Crystal & Symmetry & Method & Result \\
\hline
orthorhombic TiSi$_{3}$O$_{8}$ & No. 71 & PBEsol & hole eff. mass (directional harmonic avg.) 1.430 m_e; energy relative to the composition-weighted average of TiO$_{2}$ and SiO$_{2}$ in their P42/mnm forms 67.35 meV per atom \\
AgAlSSe & Cc & PBE & hole eff. mass (directional harmonic avg.) 0.496 m_e; VRH shear modulus G 19.67 GPa; Hill-averaged Young's modulus 52.94 GPa; polycrystalline Poisson's ratio ν (Hill average) 0.346; longitudinal acoustic velocity (polycrystalline average) 4.372 km s⁻¹ \\